First-principles data

compound; system; method; remark; result
gaseous IrO2Br; name: bromodioxoiridium; binary-encounter-Bethe (BEB) theory on G0W0 levels//ωB97X-D3(BJ); not checked against measurements; "total ionisation cross section σ_ion for 12 eV electrons 0.302 Å²; total ionisation cross section σ_ion for 15 eV electrons 1.57 Å²; total ionisation cross section σ_ion for 20 eV electrons 4.22 Å²; total ionisation cross section σ_ion for 30 eV electrons 7.91 Å²; total ionisation cross section σ_ion for 50 eV electrons 11.1 Å²; total ionisation cross section σ_ion for 70 eV electrons 11.9 Å²"
Pca2₁ Hf0.5Zr0.5O2 with 3.12% Sr on cation sites, compensated by vacancies on 1.56% of O sites; polar-phase (001) in-plane lattice, ε∥ = +1%, this phase in its lowest-energy epitaxial orientation, single quasirandom Zr16Hf15SrO63 supercell; DFT-r2SCAN; not checked against measurements; energy referenced to the polar Pca21 film -5.4 meV per formula unit